Task: estimate the GGA-PBEsol result for a Mg₅Pd₆Sn(001) slab [P2/m] (6.6 Å thick film).
Answer: calculated E_gap 0.00 eV

Q: What does HISS give for a 2D slab of ordered Hf₀.₅Zr₀.₅S₀.₅Se₁.₅ [Cm] (2 layers thick)?
A: The calculated E_gap is 1.60 eV.